Simulation summary

[r2SCAN] scandium palladium selenide (ScPd5Se) in #123: mean atomic volume = 16.4 A^3/atom
[r2SCAN+rVV10] K2AgNbS4 in Fddd: density = 3.14 g/cc, energy relative to competing phases = -5 meV/atom, crystal binding energy relative to isolated atoms = 4.17 eV/atom
[r2SCAN] Cu2Sb-type manganese aluminum germanide(001) surface in #129: surface formation energy = 1.27 J/m²
[r2SCAN] Co5SiB2(105) surface in #140: surface formation energy = 2.55 J/m²